DFT results

Mg₂Rh₂Al [P4/mbm], Pb_Mg, 1 in 12
functional: PBEsol
mean density of states in a window of roughly ±0.4 eV centred on E_F: 0.316 states/eV per atom

MoAl5 [P6322], Ru substituting for Al (site 2 of 3), 1 in 40
functional: PBEsol
mean density of states in a window of roughly ±0.4 eV centred on E_F: 0.276 states/eV per atom

L12 CrNi₃ [Pm3̄m], Mn_Cr, 1 in 8
functional: LDA (VWN)
mean density of states in a window of roughly ±0.4 eV centred on E_F: 1.214 states/eV per atom
DOS spin polarization near E_F: 61.17 %
total spin magnetic moment of the cell: 17.91 Bohr magnetons
maximum atom-resolved spin moment: 3.205 Bohr magnetons

B2 YIn [Pm3̄m], V_In×, 32-atom cell
functional: HSE06
mean density of states in a window of roughly ±0.4 eV centred on E_F: 0.459 states/eV per atom

AgZn₄ [C2/m], Zn_Ag×, 30-atom cell
functional: SG4
mean density of states in a window of roughly ±0.4 eV centred on E_F: 0.305 states/eV per atom

YNi₄As₂ [P4₂/mnm], V_As×, 28-atom cell
functional: BEEF-vdW
mean density of states in a window of roughly ±0.4 eV centred on E_F: 0.818 states/eV per atom

Hf₄NbC₂N₃ [I4mm], V_C× (next to 2 Hf and 4 Nb), 50-atom cell
functional: r²SCAN+SOC
mean density of states in a window of roughly ±0.4 eV centred on E_F: 0.288 states/eV per atom

Si₅C [P2/m]
functional: GFN1-xTB (tight binding)
mean density of states in a window of roughly ±0.4 eV centred on E_F: 0.143 states/eV per atom

Y3Zn9Al2 [C2/m]
functional: mBEEF
mean density of states in a window of roughly ±0.4 eV centred on E_F: 0.430 states/eV per atom

Hf₂VPd₂Ni₂As₄ [Pm], In_Pd (10-fold site), 1 in 6
functional: PBEsol
mean density of states in a window of roughly ±0.4 eV centred on E_F: 0.516 states/eV per atom
DOS spin polarization near E_F: 20.40 %
total spin magnetic moment of the cell: 3.488 Bohr magnetons
maximum atom-resolved spin moment: 1.375 Bohr magnetons

ScRhAu₂ [I4̄m2]
functional: r²SCAN
mean density of states in a window of roughly ±0.4 eV centred on E_F: 0.427 states/eV per atom

Ni6AuZn5 [P2/m], neutral Zn vacancy (next to 8 Ni and 4 Zn), 24-atom cell
functional: r²SCAN
mean density of states in a window of roughly ±0.4 eV centred on E_F: 0.602 states/eV per atom

Co₃Ga₂Ge [Cmmm], Si_Ge, 1 in 4
functional: HSE06
mean density of states in a window of roughly ±0.4 eV centred on E_F: 0.267 states/eV per atom
DOS spin polarization near E_F: -11.18 %
total spin magnetic moment of the cell: 10.03 Bohr magnetons
maximum atom-resolved spin moment: 1.046 Bohr magnetons

PtAuGa2 [P-3m1]
functional: HSE06
mean density of states in a window of roughly ±0.4 eV centred on E_F: 0.314 states/eV per atom
isotropic shear modulus μ (Hill approximation): 17.74 GPa
aggregate Young's modulus Y (VRH): 50.64 GPa
elastic constant C11: 118.2 GPa
elastic constant C12: 116.5 GPa
elastic constant C13: 78.21 GPa

ZrInTe [P4/nmm], I_Te, 1 in 8
functional: PBEsol
mean density of states in a window of roughly ±0.4 eV centred on E_F: 0.493 states/eV per atom

Mo₇Ni [Im3̄m]
functional: r²SCAN+SOC
mean density of states in a window of roughly ±0.4 eV centred on E_F: 0.839 states/eV per atom

ZrTaW₁₄ [Cmmm], V_W× (site 2 of 6), 32-atom cell
functional: HSE06
mean density of states in a window of roughly ±0.4 eV centred on E_F: 0.408 states/eV per atom

FePt₉Ga₂ [P4/mmm]
functional: r²SCAN
remark: not the ground state
mean density of states in a window of roughly ±0.4 eV centred on E_F: 0.596 states/eV per atom
DOS spin polarization near E_F: 5.35 %
maximum atom-resolved spin moment: 3.648 Bohr magnetons

Zr₃NbC₂N₂ [R3̄m], Zr_Nb×, 32-atom cell
functional: WC
mean density of states in a window of roughly ±0.4 eV centred on E_F: 0.309 states/eV per atom

BaPd₂P₂ [Cmme], Ni_Pd (4-fold site), 1 in 12
functional: HSE06
remark: doubtful: the cell isn't fully relaxed
mean density of states in a window of roughly ±0.4 eV centred on E_F: 0.413 states/eV per atom

PtPd₃Te₈ [P3̄m1]
functional: r²SCAN
mean density of states in a window of roughly ±0.4 eV centred on E_F: 0.427 states/eV per atom

LaY5As6 [C2/m]
functional: HSE06
mean density of states in a window of roughly ±0.4 eV centred on E_F: 0.061 states/eV per atom

PrNi₂Ge₂ [I4/mmm], La_Pr, 1 in 5
functional: PBEsol
remark: doubtful
mean density of states in a window of roughly ±0.4 eV centred on E_F: 1.618 states/eV per atom

SnSi₆C [P3m1]
functional: GFN1-xTB (tight binding)
mean density of states in a window of roughly ±0.4 eV centred on E_F: 0.322 states/eV per atom

B20 NiSi [P2₁3], Cr_Si, 1 in 16
functional: PBEsol
mean density of states in a window of roughly ±0.4 eV centred on E_F: 0.396 states/eV per atom
DOS spin polarization near E_F: -4.39 %
total spin magnetic moment of the cell: 3.609 Bohr magnetons
maximum atom-resolved spin moment: 2.760 Bohr magnetons

Ta₂AlC MAX phase, Ni_Al, 1 in 8
functional: HSE06
mean density of states in a window of roughly ±0.4 eV centred on E_F: 0.310 states/eV per atom

NbW₃S₃Se₅ [Pm]
functional: HISS
mean density of states in a window of roughly ±0.4 eV centred on E_F: 0.166 states/eV per atom

Mg2Rh2Si [P4/mbm], neutral C interstitial, 40-atom cell
functional: optB88-vdW
mean density of states in a window of roughly ±0.4 eV centred on E_F: 0.315 states/eV per atom

TiP [I4₁md]
functional: r²SCAN
mean density of states in a window of roughly ±0.4 eV centred on E_F: 0.509 states/eV per atom
DOS spin polarization near E_F: -4.73 %
maximum atom-resolved spin moment: 0.543 Bohr magnetons

LaRhZn₁₁ [P1̄]
functional: HSEsol
mean density of states in a window of roughly ±0.4 eV centred on E_F: 0.295 states/eV per atom

Ni3In [P63/mmc]
functional: BEEF-vdW
mean density of states in a window of roughly ±0.4 eV centred on E_F: 1.129 states/eV per atom
DOS spin polarization near E_F: -19.68 %
maximum atom-resolved spin moment: 0.166 Bohr magnetons

BaPtBi [P6̄m2]
functional: optB88-vdW
mean density of states in a window of roughly ±0.4 eV centred on E_F: 0.679 states/eV per atom